Calculated properties

m-HfO2, defect pair of a Si atom occupying a Hf lattice site and a Ti atom occupying a Hf lattice site (Si(Hf)–Ti(Hf)), in its lowest form at each charge; DD-r²SCAN (remark: the supercell may bias an open shell's anisotropy; not checked against measurements); dΔE_f/dε for (001) in-plane biaxial strain (positive in tension), q = -1, εF = 0 at the VBM: 165 meV/%; strain derivative of the defect formation energy under uniaxial tension along [100], charge state -1, Fermi level at the VBM: -2 meV/%
rutile SnO2 in P42/mnm, Sb on Sn's site next to Zn on Sn's site, in its lowest form at each charge; HSEsol (remark: the supercell may bias an open shell's anisotropy; not checked against measurements); rate of change of formation energy with (001) in-plane biaxial tensile strain at charge 0: 1 meV/%; dE_f/dε (uniaxial stress ∥ [100], tensile ε > 0, q = 0): 0 meV/%
Si2N2O in Cmc21, Al on Si's site next to N on O's site, in its lowest form at each charge; HSE06 (remark: the pair may not be bound; the supercell may bias an open shell's anisotropy; not checked against measurements); dΔE_f/dε for (001) in-plane biaxial strain (positive in tension), q = -1, εF = 0 at the VBM: -189 meV/%; strain derivative of the defect formation energy under uniaxial tension along [100], charge state -1, Fermi level at the VBM: -91 meV/%
low quartz (SiO2), defect pair of a N atom occupying an O lattice site and a Zr atom occupying a Si lattice site (N(O)–Zr(Si)), in its lowest form at each charge; r2SCAN (remark: the pair may not be bound; the supercell may bias an open shell's anisotropy; not checked against measurements); rate of change of formation energy with (001) in-plane biaxial tensile strain at charge 0: -101 meV/%; lowest slope of formation energy vs. tensile strain among defect orientations, uniaxial stress along [100], charge 0: -79 meV/%; strain sensitivity of the defect formation energy under [100] uniaxial tensile stress, signed maximum over orientations (q = 0): 26 meV/%
cubic Y2O3 in Ia-3, Ge on Y's site next to interstitial O, in its lowest form at each charge; DD-r²SCAN (remark: the supercell may bias an open shell's anisotropy; not checked against measurements); lowest (most negative or least positive) strain derivative of the formation energy among defect orientations, (001) biaxial tension, charge state +2, Fermi level at the valence band maximum: 13 meV/%; maximum dE_f/dε over defect orientations for biaxial tensile strain in the (001) plane, q = +2, EF at the VBM: 67 meV/%; minimum ∂E_form/∂ε over orientations, uniaxial tension along [110] with lateral relaxation, charge state +2, Fermi level at Ev: -33 meV/%; maximum strain derivative of the defect formation energy over orientations, uniaxial tension along [110], charge state +2, Fermi level at the VBM: 44 meV/%
alpha-Al2O3 in R-3c, defect pair of a Mg atom occupying an Al lattice site and a Mg atom occupying an Al lattice site (Mg(Al)–Mg(Al)), in its lowest form at each charge; HSEsol (remark: the supercell may bias an open shell's anisotropy; not checked against measurements); dΔE_f/dε for (001) in-plane biaxial strain (positive in tension), q = -1, εF = 0 at the VBM: -333 meV/%; minimum ∂E_form/∂ε over orientations, uniaxial tension along [100] with lateral relaxation, charge state -1, Fermi level at Ev: -134 meV/%; maximum strain derivative of the defect formation energy over orientations, uniaxial tension along [100], charge state -1, Fermi level at the VBM: -102 meV/%
alpha-CaF2, defect pair of a La atom occupying a Ca lattice site and a F vacancy (La(Ca)–V(F)), in its lowest form at each charge; HSE06 (remark: the supercell may bias an open shell's anisotropy; not checked against measurements); lowest (most negative or least positive) strain derivative of the formation energy among defect orientations, (001) biaxial tension, charge state -1, Fermi level at the valence band maximum: -152 meV/%; maximum dE_f/dε over defect orientations for biaxial tensile strain in the (001) plane, q = -1, EF at the VBM: -143 meV/%; minimum ∂E_form/∂ε over orientations, uniaxial tension along [110] with lateral relaxation, charge state -1, Fermi level at Ev: -39 meV/%; maximum strain derivative of the defect formation energy over orientations, uniaxial tension along [110], charge state -1, Fermi level at the VBM: -35 meV/%
β-Ga2O3, defect pair of a Ca atom occupying a Ga lattice site and a Cl atom occupying an O lattice site (Ca(Ga)–Cl(O)), in its lowest form at each charge; DD-r²SCAN (remark: the supercell may bias an open shell's anisotropy; not checked against measurements); dΔE_f/dε for (001) in-plane biaxial strain (positive in tension), q = +2, εF = 0 at the VBM: -344 meV/%; strain derivative of the defect formation energy under uniaxial tension along [100], charge state +2, Fermi level at the VBM: -72 meV/%
baddeleyite (ZrO2), defect pair of a Nb atom occupying a Zr lattice site and the H interstitial (Nb(Zr)–H(i)), in its lowest form at each charge; r2SCAN (remark: the supercell may bias an open shell's anisotropy; not checked against measurements); dΔE_f/dε for (001) in-plane biaxial strain (positive in tension), q = +1, εF = 0 at the VBM: 4 meV/%; strain derivative of the defect formation energy under uniaxial tension along [100], charge state +1, Fermi level at the VBM: 32 meV/%
HfSiO4 in I41/amd, defect pair of a F atom occupying an O lattice site and a Ti atom occupying a Hf lattice site (F(O)–Ti(Hf)), in its lowest form at each charge; r2SCAN (remark: the supercell may bias an open shell's anisotropy; not checked against measurements); rate of change of formation energy with (001) in-plane biaxial tensile strain at charge 0: 28 meV/%; lowest slope of formation energy vs. tensile strain among defect orientations, uniaxial stress along [100], charge 0: -25 meV/%; strain sensitivity of the defect formation energy under [100] uniaxial tensile stress, signed maximum over orientations (q = 0): 52 meV/%
cubic Sc2O3 in Ia-3, defect pair of an Al atom occupying a Sc lattice site and a N atom occupying an O lattice site (Al(Sc)–N(O)), in its lowest form at each charge; HSE06 (remark: the supercell may bias an open shell's anisotropy; not checked against measurements); lowest (most negative or least positive) strain derivative of the formation energy among defect orientations, (001) biaxial tension, q = 0: 53 meV/%; (dE_f/dε_∥)_max over orientations, (001) biaxial strain, tension positive, q = 0: 105 meV/%; lowest slope of formation energy vs. tensile strain among defect orientations, uniaxial stress along [110], charge 0: 4 meV/%; strain sensitivity of the defect formation energy under [110] uniaxial tensile stress, signed maximum over orientations (q = 0): 41 meV/%
ZrSiO4 in I41/amd, defect pair of an Al atom occupying a Si lattice site and a N atom occupying an O lattice site (Al(Si)–N(O)), in its lowest form at each charge; HSE06 (remark: the supercell may bias an open shell's anisotropy; not checked against measurements); dΔE_f/dε for (001) in-plane biaxial strain (positive in tension), q = +3, εF = 0 at the VBM: -185 meV/%; minimum ∂E_form/∂ε over orientations, uniaxial tension along [100] with lateral relaxation, charge state +3, Fermi level at Ev: -108 meV/%; maximum strain derivative of the defect formation energy over orientations, uniaxial tension along [100], charge state +3, Fermi level at the VBM: -69 meV/%
MgO in Fm-3m, B on Mg's site next to Li on Mg's site, in its lowest form at each charge; HSEsol (remark: the supercell may bias an open shell's anisotropy; not checked against measurements); lowest (most negative or least positive) strain derivative of the formation energy among defect orientations, (001) biaxial tension, charge state -1, Fermi level at the valence band maximum: -25 meV/%; maximum dE_f/dε over defect orientations for biaxial tensile strain in the (001) plane, q = -1, EF at the VBM: 7 meV/%; minimum ∂E_form/∂ε over orientations, uniaxial tension along [110] with lateral relaxation, charge state -1, Fermi level at Ev: -45 meV/%; maximum strain derivative of the defect formation energy over orientations, uniaxial tension along [110], charge state -1, Fermi level at the VBM: 43 meV/%